Computed values

1. BaSr2Po3 (space group P-3m1, trigonal): r²SCAN+rVV10 formation enthalpy -1.8 eV per atom
2. EuPuF6 (space group Fm-3m, cubic): DFT (r2SCAN) formation enthalpy -4.0 eV per atom
3. Cs3InV2Cl9 (space group C2/m, monoclinic): r²SCAN+U+rVV10 formation enthalpy -1.8 eV per atom
4. Na4PmTb3S8 (space group R-3m, rhombohedral): DFT (r2SCAN) formation enthalpy -2.1 eV per atom
5. half-Heusler magnesium silver antimonide: DFT (r2SCAN) formation enthalpy -0.3 eV per atom
6. C16H14N4O5 (space group P-1, triclinic): r²SCAN+rVV10 formation enthalpy -0.3 eV per atom
7. Ac2MnFeO6 (space group Cmmm): r²SCAN+U formation enthalpy -2.9 eV per atom
8. MgRu2Sn (space group P4/mmm, tetragonal): DFT (r2SCAN) formation enthalpy -0.1 eV per atom
9. BaAu12Ga6 (space group R-3m, rhombohedral): DFT (r2SCAN) formation enthalpy -0.2 eV per atom
10. TaRu2Pd (space group P4/mmm, tetragonal): DFT (r2SCAN) formation enthalpy -0.3 eV per atom
11. Li2Mg2TeO6 (space group C2/m): DFT (r2SCAN) formation enthalpy -2.2 eV per atom
12. CsPH (space group P1, triclinic): r²SCAN+rVV10 formation enthalpy -0.4 eV per atom
13. RbNaCuBr4 (space group P-1): r²SCAN+U+rVV10 formation enthalpy -1.2 eV per atom
14. K2CuNiF6 (space group P4/mmm, tetragonal): r²SCAN+U formation enthalpy -2.5 eV per atom
15. CaSe2O6 (space group P21/c, monoclinic): DFT (r2SCAN) formation enthalpy -1.4 eV per atom
16. CsAuUS3 (space group Cmcm, orthorhombic): r²SCAN+rVV10 formation enthalpy -1.4 eV per atom